Calculated properties

Within r²SCAN, LiBaAgGeS4 [I-4] (evaluated at temperature T = 300 K) is found to have a lattice thermal conductivity κL of 1.1 W/(m·K), an isotopically pure lattice thermal conductivity of 1.1 W/(m·K), a κph with boundary scattering for 100 nm grains of 0.81 W/(m·K), a thermal diffusivity due to phonons of 0.68 mm²/s, a CV of 1.63 MJ/(m³ K) and a heat-capacity-weighted anharmonic linewidth-to-frequency ratio in percent of 4.9. Within r²SCAN+rVV10 and r²SCAN, BiSb3Te6 [P2_1/m] is found to have a strongest IR peak position of 75 cm^-1, an infrared intensity IIR of the strongest IR-active phonon of 1450 km/mol, a sum of IR intensities of 4221 km/mol and a highest LO frequency of the IR-active modes of 173 cm^-1.